First-principles data

Calculations on interstitial W (W_i) diffusion in NbSi2 [#180] with DFT-r2SCAN yield a m_W at the TS of 0 μ_B, a relaxation volume at the saddle point of 23.2 Å3, a minimum W-Si distance at the transition state of 2.33 Å and a minimum W-Nb distance at the transition state of 2.54 Å.